Task: estimate the r2SCAN+rVV10 result for BeCl2 (P42/nmc) (temperature: 300).
Answer: κ_lat along the highest-conductivity axis (T = 300 K, r2SCAN+rVV10) 26.8 W/m-K, Tr(κL)/3 of the isotopically pure material at 300 K (BTE, r2SCAN functional) 19.48 W/m-K, 4ph scattering rate Γ_4ph normalised by the total rate for heat-carrying modes at 300 K (BTE with r2SCAN force constants) 10.0 %, r2SCAN BTE mean free path Λ50 at 50% thermal conductivity accumulation at 300 K 25.6 nm, phononic thermal conductivity κph parallel to the crystallographic a axis at 300 K from the BTE at the r2SCAN level 26.83 W/m-K and κ_lat,b (300 K, BTE, r2SCAN) 26.83 W/m-K

Q: What does r2SCAN+D4 give for TmOI (P4/nmm) (temperature: 300)?
A: The κ_lat along the highest-conductivity axis (T = 300 K, r2SCAN+rVV10) is 7.9 W/m-K, the Tr(κL)/3 of the isotopically pure material at 300 K (BTE, r2SCAN functional) is 5.43 W/m-K, the 4ph scattering rate Γ_4ph normalised by the total rate for heat-carrying modes at 300 K (BTE with r2SCAN force constants) is 11.0 %, the r2SCAN BTE mean free path Λ50 at 50% thermal conductivity accumulation at 300 K is 11.4 nm, the phononic thermal conductivity κph parallel to the crystallographic a axis at 300 K from the BTE at the r2SCAN level is 7.86 W/m-K and the κ_lat,b (300 K, BTE, r2SCAN) is 7.86 W/m-K.

Task: estimate the r2SCAN+rVV10 result for ErSCl (Pmmn).
Answer: κ_lat along the highest-conductivity axis (T = 300 K, r2SCAN+rVV10) 8.6 W/m-K

Q: What does r2SCAN+rVV10 give for TaOBr2 (C2/m) (temperature: 300)?
A: The κ_lat along the highest-conductivity axis (T = 300 K, r2SCAN+rVV10) is 14.4 W/m-K, the Tr(κL)/3 of the isotopically pure material at 300 K (BTE, r2SCAN functional) is 9.40 W/m-K, the 4ph scattering rate Γ_4ph normalised by the total rate for heat-carrying modes at 300 K (BTE with r2SCAN force constants) is 11.0 %, the r2SCAN BTE mean free path Λ50 at 50% thermal conductivity accumulation at 300 K is 27.9 nm, the phononic thermal conductivity κph parallel to the crystallographic a axis at 300 K from the BTE at the r2SCAN level is 1.69 W/m-K and the κ_lat,b (300 K, BTE, r2SCAN) is 14.45 W/m-K.